LAK on r2SCAN geometries gives an O atom (bonded to 2 In and 1 Ga; 3.68 Å from the defect) at an O vacancy (charge 0; the missing O was bonded to 1 In and 2 Ga; nearest metals In at 1.5 Å, Ga at 1.8 Å, Ga at 2.5 Å, Ga at 3.0 Å and Ga at 3.6 Å) in non-crystalline In-Ga oxide of metal composition In:Ga = 1:1 (remark: such values missed their lab check; a learned potential made the glass) a ¹⁷O quadrupole coupling constant (C_Q) of 3.81 MHz.
HSE06 on r2SCAN geometries predicts that an O atom (bonded to 3 In and 1 Zn at 1.91 to 2.26 Å) in non-crystalline In-Zn oxide of metal composition In:Zn = 5:1 (pristine structure from quench run 6) (remark: such values missed their lab check; a learned potential made the glass) has a ¹⁷O quadrupole coupling constant (C_Q) of -1.89 MHz.
r²SCAN gives an O atom (bonded to 3 In and 1 Ga at 1.85 to 2.38 Å) in amorphous In-Ga oxide (In:Ga = 2:1) (defect-free, quenched sample 7) (remark: such values missed their lab check; a learned potential made the glass) a ¹⁷O quadrupole coupling constant (C_Q) of 3.18 MHz and an EFG asymmetry parameter η of 0.25.
LAK on r2SCAN geometries predicts that an O atom (bonded to 2 In and 1 Zn; 2.39 Å from the defect) at an O vacancy (charge 0; the missing O was bonded to 3 In and 1 Zn; nearest metals Zn at 1.8 Å, In at 1.8 Å, In at 2.5 Å, In at 2.7 Å and Zn at 3.8 Å) in non-crystalline In-Zn oxide of metal composition In:Zn = 2:1 (remark: such values missed their lab check; a learned potential made the glass) has a ¹⁷O quadrupole coupling constant (C_Q) of 3.92 MHz.
r²SCAN predicts that an O atom (bonded to 3 In and 1 Ga at 1.96 to 2.28 Å) in non-crystalline In-Ga oxide of metal composition In:Ga = 3:1 (pristine structure from quench run 5) (remark: such values missed their lab check; a learned potential made the glass) has a ¹⁷O quadrupole coupling constant (C_Q) of -2.71 MHz and an EFG asymmetry parameter η of 0.19.
r²SCAN gives an O atom (bonded to 1 Ga and 3 Zn; 3.03 Å from the defect) at an O vacancy (charge 0; the missing O was bonded to 2 Ga and 2 Zn; nearest metals Zn at 1.6 Å, Zn at 1.6 Å, Ga at 1.9 Å, Ga at 2.5 Å and Ga at 3.5 Å) in non-crystalline Ga-Zn oxide of metal composition Ga:Zn = 2:1 (remark: such values missed their lab check; a learned potential made the glass) a ¹⁷O quadrupole coupling constant (C_Q) of -1.48 MHz and an EFG asymmetry parameter η of 0.88.
LAK on r2SCAN geometries predicts that an O atom (bonded to 3 Ga; 3.53 Å from the defect) at interstitial H (charge -1; as a hydroxyl; nearest metals Ga at 2.4 Å, Ga at 2.6 Å, Zn at 2.7 Å, Ga at 3.0 Å and Ga at 3.2 Å) in non-crystalline Ga-Zn oxide of metal composition Ga:Zn = 5:1 (remark: such values missed their lab check; a learned potential made the glass; metals trap two of the electrons; includes a lasting rearrangement of the glass) has a ¹⁷O quadrupole coupling constant (C_Q) of 6.81 MHz.
r²SCAN gives an O atom (bonded to 4 Zn; 3.55 Å from the defect) at interstitial H (charge +1; as a hydroxyl; nearest metals Zn at 2.5 Å, Ga at 2.5 Å, Zn at 2.5 Å, Zn at 2.6 Å and Zn at 2.7 Å) in non-crystalline Ga-Zn oxide of metal composition Ga:Zn = 1:5 (remark: such values missed their lab check; a learned potential made the glass) a ¹⁷O quadrupole coupling constant (C_Q) of -2.03 MHz and an EFG asymmetry parameter η of 0.62.
r²SCAN gives an O atom (bonded to 1 In and 2 Ga at 1.82 to 2.52 Å) in non-crystalline In-Ga oxide of metal composition In:Ga = 1:2 (pristine structure from quench run 7) (remark: such values missed their lab check; a learned potential made the glass) a ¹⁷O quadrupole coupling constant (C_Q) of -4.59 MHz and an EFG asymmetry parameter η of 0.82.
r²SCAN gives an O atom (bonded to 1 In, 1 Ga and 1 Zn; 2.64 Å from the defect) at interstitial H (charge -1; as a hydroxyl; nearest metals Ga at 2.4 Å, Ga at 2.4 Å, Zn at 2.6 Å, Ga at 3.2 Å and Ga at 3.3 Å) in InGaZnO4 quenched into the amorphous state at 3 K ps⁻¹ (remark: such values missed their lab check; a learned potential made the glass; it may ionize in a larger cell; metals trap two of the electrons, and in HSE06 such forms are almost never as stable as charge +1) a ¹⁷O quadrupole coupling constant (C_Q) of 5.30 MHz and an EFG asymmetry parameter η of 0.21.
LAK on r2SCAN geometries gives an O atom (bonded to 4 Zn; to 3 Zn without the defect; 2.59 Å from the defect) at interstitial H (charge -1; as H on metal; nearest metals Zn at 1.7 Å, Zn at 1.9 Å, Zn at 2.0 Å, Zn at 3.1 Å and Zn at 3.4 Å) in amorphous In-Ga-Zn oxide (In:Ga:Zn = 1:3:6) (remark: such values missed their lab check; a learned potential made the glass; usually not the lowest form at this charge; includes a lasting rearrangement of the glass; the sign means little, as η is near 1) a ¹⁷O quadrupole coupling constant (C_Q) of -2.85 MHz.
r²SCAN gives an O atom (bonded to 2 In and 1 Ga; 3.05 Å from the defect) at an O vacancy holding one H (charge +1; as H on metal; the missing O was bonded to 2 In and 1 Ga; nearest metals In at 1.9 Å, In at 2.1 Å, Ga at 2.7 Å, Ga at 3.1 Å and Ga at 3.4 Å) in amorphous In-Ga-Zn oxide (In:Ga:Zn = 3:2:1) (remark: such values missed their lab check; a learned potential made the glass) a ¹⁷O quadrupole coupling constant (C_Q) of 4.54 MHz and an EFG asymmetry parameter η of 0.58.
LAK on r2SCAN geometries predicts that an O atom (bonded to 2 Ga; 4.00 Å from the defect) at an O vacancy (charge 0; the missing O was bonded to 4 Ga; nearest metals Ga at 1.9 Å, Ga at 1.9 Å, Ga at 2.4 Å, Ga at 2.8 Å and Ga at 3.1 Å) in non-crystalline In-Ga oxide of metal composition In:Ga = 1:5 (remark: such values missed their lab check; a learned potential made the glass; includes a lasting rearrangement of the glass; the sign means little, as η is near 1) has a ¹⁷O quadrupole coupling constant (C_Q) of -3.28 MHz.
HSE06 on r2SCAN geometries gives an O atom (bonded to 4 Zn; 3.44 Å from the defect) at an O vacancy (charge +2; the missing O was bonded to 1 Ga and 3 Zn; nearest metals Ga at 1.8 Å, Zn at 2.0 Å, Zn at 2.3 Å, Zn at 2.5 Å and Ga at 2.9 Å) in amorphous phase of In-Ga-Zn-O with 1:1:4 cation stoichiometry (remark: such values missed their lab check; a learned potential made the glass) a ¹⁷O quadrupole coupling constant (C_Q) of -2.32 MHz.
HSE06 on r2SCAN geometries gives an O atom (bonded to 1 Ga and 3 Zn; 3.77 Å from the defect) at interstitial H (charge +1; as a hydroxyl; nearest metals Zn at 2.5 Å, Ga at 2.5 Å, Zn at 2.6 Å, Zn at 2.9 Å and Zn at 3.1 Å) in non-crystalline Ga-Zn oxide of metal composition Ga:Zn = 1:2 (remark: such values missed their lab check; a learned potential made the glass) a ¹⁷O quadrupole coupling constant (C_Q) of -2.56 MHz.
HSE06 on r2SCAN geometries predicts that an O atom (bonded to 3 Ga at 1.86 to 1.94 Å) in amorphous phase of In-Ga-Zn-O with 1:4:1 cation stoichiometry (pristine structure from quench run 6) (remark: such values missed their lab check; a learned potential made the glass) has a ¹⁷O quadrupole coupling constant (C_Q) of 6.18 MHz.
HSE06 on r2SCAN geometries gives an O atom (bonded to 1 In and 3 Zn; 3.68 Å from the defect) at an O vacancy (charge +2; the missing O was bonded to 1 In and 3 Zn; nearest metals Zn at 2.1 Å, Zn at 2.1 Å, In at 2.5 Å, Zn at 2.8 Å and In at 3.3 Å) in non-crystalline In-Zn oxide of metal composition In:Zn = 1:3 (remark: such values missed their lab check; a learned potential made the glass) a ¹⁷O quadrupole coupling constant (C_Q) of -2.67 MHz.
LAK on r2SCAN geometries gives an O atom (bonded to 1 Ga and 3 Zn; 2.84 Å from the defect) at interstitial H (charge -1; as H on metal; nearest metals Ga at 1.6 Å, Zn at 2.1 Å, Ga at 2.9 Å, Zn at 3.0 Å and Zn at 3.3 Å) in non-crystalline Ga-Zn oxide of metal composition Ga:Zn = 1:1 (remark: such values missed their lab check; a learned potential made the glass; usually not the lowest form at this charge) a ¹⁷O quadrupole coupling constant (C_Q) of 2.26 MHz.
r²SCAN predicts that an O atom (neighbours Zn at 2.08 Å (which has 4 O), In at 2.11 Å (4 O), In at 2.11 Å (5 O), In at 2.35 Å (6 O); 1.98 Å from the defect) at an O vacancy (charge +2; the missing O was bonded to 2 In and 2 Zn; nearest metals Zn at 2.1 Å, In at 2.3 Å, In at 2.3 Å, Zn at 2.4 Å and Zn at 3.5 Å) in amorphous phase of In-Ga-Zn-O with 2:1:3 cation stoichiometry (remark: such values missed their lab check; a learned potential made the glass) has a ¹⁷O quadrupole coupling constant (C_Q) of 2.22 MHz and an EFG asymmetry parameter η of 0.79.
HSE06 on r2SCAN geometries gives an O atom (bonded to 2 In and 2 Zn; 3.54 Å from the defect) at interstitial H (charge -1; as a hydroxyl; nearest metals Zn at 2.2 Å, In at 2.5 Å, Zn at 2.5 Å, Zn at 2.6 Å and Zn at 2.7 Å) in non-crystalline In-Zn oxide of metal composition In:Zn = 1:2 (remark: such values missed their lab check; a learned potential made the glass; it may ionize in a larger cell; metals trap two of the electrons, and in HSE06 such forms are almost never as stable as charge +1; includes a lasting rearrangement of the glass) a ¹⁷O quadrupole coupling constant (C_Q) of 1.70 MHz.
HSE06 on r2SCAN geometries gives an O atom (bonded to 1 In and 2 Ga; 3.91 Å from the defect) at interstitial H (charge -1; as a hydroxyl; nearest metals Zn at 2.4 Å, Zn at 2.5 Å, In at 2.6 Å, Ga at 2.9 Å and Ga at 3.3 Å) in amorphous phase of In-Ga-Zn-O with 2:3:1 cation stoichiometry (remark: such values missed their lab check; a learned potential made the glass; metals trap two of the electrons, and in HSE06 such forms are almost never as stable as charge +1; includes a lasting rearrangement of the glass) a ¹⁷O quadrupole coupling constant (C_Q) of 6.18 MHz.
HSE06 on r2SCAN geometries gives an O atom (bonded to 2 In, 1 Ga and 1 Zn; 2.74 Å from the defect) at interstitial H (charge -1; as a hydroxyl; nearest metals Ga at 2.5 Å, In at 2.6 Å, In at 2.7 Å, Zn at 2.8 Å and In at 2.8 Å) in amorphous phase of In-Ga-Zn-O with 3:1:1 cation stoichiometry (remark: such values missed their lab check; a learned potential made the glass; it may ionize in a larger cell; metals trap two of the electrons, and in HSE06 such forms are almost never as stable as charge +1) a ¹⁷O quadrupole coupling constant (C_Q) of -2.55 MHz.